DFT results

Q: What does PET-OMat-S (machine-learned potential) give for Al3Cu2Ni2 (space group I4mm)?
A: The V/N is 12.4 Å^3/atom.

Q: What does hybrid DFT (HSE06) give for a (11-20)-oriented surface of ordered Hf0.5Ti0.5Ni (space group R-3m) (4.1 Å slab) (remark: doubtful: it includes the strain energy of another functional's geometry)?
A: The surface energy per unit area is 1.96 J/m².

Q: What does LDA+U give for a 2D sheet of UNa2I6 (space group R-3) (1-layer slab)?
A: The largest local spin magnetic moment μ_spin is 2.012 μB.

Task: estimate the mBEEF result for a neutral H vacancy in Ba2NH (space group R3m) (28-atom cell).
Answer: total magnetic moment per cell 1 μB and largest local spin magnetic moment μ_spin 0.021 μB